Simulation summary

ωB97M-V//r2SCAN+rVV10 run on amorphous SiO2 with 4.1 OH per nm², NH3 adsorbed on a full inhibitor layer of (dimethylamino)trimethylsilane (bound by SiMe3(NMe2) + H* → SiC3H9* + C2H7N; 2.8 per nm²), 1.45 nm² cell (remark: r2SCAN+rVV10 missed its lab check on layers' densities and losses; one patch of a glass that a learned potential made; the slab has a lower form) finished: molecular adsorption energy (negative if bound) = -0.37 eV
PBEsol ΔSCF on r2SCAN+rVV10 geometries run on adsorbate-free Ir (111) facet, surface Ir atom (bonded to 9 Ir, and to Cl of the adsorbate; level with the adsorbate-free surface's top heavy atom; one of 4 alike) beside reacted SiMeCl3 (split into CH3Cl2Si (on Ir) and Cl (on Ir)), coverage 0.98 per nm² (remark: its lab check passed, but had no case like this; other products may be lower) finished: core-level Ir 4f7/2 binding energy (from the Fermi level, calibrated to one measured line) = 60.46 eV, core-level Ir 4f7/2 binding-energy shift (relative to the substrate's own line) = -0.35 eV
ωB97X-D3(BJ) run on transition state of the gas-phase reaction Hf(CH3)2Cp2 + Si(OH)(OSiH3)3 → Hf(OSi(OSiH3)3)(CH3)Cp2 + CH4, singlet path; second reactant: a molecular model of a lone silanol; surface modeled: silica finished: Hf-C distance (breaking bond) = 2.50 Å, Hf-C Mayer bond order (breaking bond) = 0.74, H-O distance (breaking bond) = 1.04 Å, H-O Mayer bond order (breaking bond) = 0.61, Hf-O distance (forming bond) = 2.32 Å, Hf-O Mayer bond order (forming bond) = 0.35
r2SCAN-D4//ωB97X-D3(BJ) run on gaseous Ti(OiPr), name: isopropoxotitanium (remark: not checked against measurements) finished: anion vertical detachment energy = 0.62 eV
DFT-r2SCAN run on N on O's site in amorphous In-Ga oxide (In:Ga = 2:1), charge 0, with N bonded to Ga at 1.91 Å, Ga at 1.92 Å, In at 2.09 Å, In at 2.27 Å (remark: a learned potential made the glass) finished: Bader charge of that N = -1.30 e
DFT (LDA) run on polar orthorhombic ZrO2 (space group 29) with cation-site Ca at 3.12% and compensating O vacancies on 1.56% of the O sublattice, clamped to the polar phase's (111) plane at -1% biaxial strain, in its own lowest orientation, one quasi-random Zr31CaO63 cell (remark: not checked against measurements) finished: shortest edge of the pseudocubic cell = 5.006 Å, middle edge of the pseudocubic cell = 5.035 Å, longest edge of the pseudocubic cell = 5.192 Å
LAK on r2SCAN geometries run on amorphous In-Ga-Zn oxide (In:Ga:Zn = 2:1:1), In atom (bonded to 5 O at 2.05 to 2.17 Å), defect-free, quenched sample 1 (remark: such values missed their lab check, which had only other elements; a learned potential made the glass) finished: quadrupole coupling C_Q of ¹¹⁵In = 250 MHz
PBEsol ΔSCF on r2SCAN+rVV10 geometries run on clean TiN(100), C atom (bonded to 2 H, C and Ga) of intact adsorbed GaEt3, coverage 0.86 per nm² (remark: its lab check passed, but had no case like this; the hole is probably overscreened in this small cell) finished: core-level C 1s binding energy (from the Fermi level, calibrated to one measured line) = 284.72 eV
r2SCAN+rVV10 run on layered hexagonal polymorph of AlN (kept unbuckled) with zinc on 18.8% of the metal sites and 6.25% of the nitrogen sites vacant for charge balance, stress-free, one quasi-random Al39Zn9N45 cell finished: volume per cation site = 20.11 Å³, c/a ratio = 1.255
DFT-PBEsol run on Ruddlesden-Popper phase Sr2TiO4, (001) film clamped to the lattice of LaNiO3, space group I4/mmm, the ideal Ruddlesden-Popper cell's axes a ≤ b (remark: not checked against measurements) finished: lattice constant a = 3.796 Å, lattice constant b = 3.796 Å, lattice constant c = 12.668 Å, volume per formula unit = 91.25 Å³, mean bond angle at the anions that join octahedra = 180.0 degrees
B2GP-PLYP-D3(BJ)//ωB97X-D3(BJ) run on the gas-phase ion-pair formation e⁻ + IrCp(chd) → IrCp⁻ + chd⁺ + e⁻, chd: 1,3-cyclohexadiene (remark: not checked against measurements) finished: thermochemical threshold energy at 0 K = 12.07 eV
transition-state theory on HSE06-D3(BJ)//r2SCAN+rVV10 run on a-HfO2 with a surface OH coverage of 6.7 per nm², 1,2-ethanedithiol adsorbed, 1.19 nm² cell, gas at 10 Pa (remark: not checked against measurements; one patch of a glass that a learned potential made) finished: log10 of the equilibrium fractional coverage by the intact molecule, ignoring reactions (250 °C) = -0.8